{"compound": "ScCrO₄", "space_group": "Fddd, No. 70", "method": "HSE06", "sizes of the largest moments within atomic spheres (Cr) [μB]": 0.79}
{"compound": "Sc₂RuAl₃", "space_group": "R3̄m, No. 166", "method": "r²SCAN", "electrons per atom (filled shells, Sc 3d)": 1.8, "band centre from the Fermi level (filled shells, Sc 3d) [eV]": -1.69, "electrons per atom (filled shells, Ru 4d)": 7.6, "band centre from the Fermi level (filled shells, Ru 4d) [eV]": -2.23, "electrons per atom (filled shells, Al 3p)": 2.4, "band centre from the Fermi level (filled shells, Al 3p) [eV]": -3.17}